DFT results

LaSi2 in I41/amd by RPBE + defect scattering theory (remark: not checked against measurements) -> residual resistivity per at.% of excess La (dilute limit, with Si vacancy as the compensating defect) 63.9 μΩ cm, residual resistivity per at.% of excess Si (dilute limit, with La vacancy as the compensating defect) 17.8 μΩ cm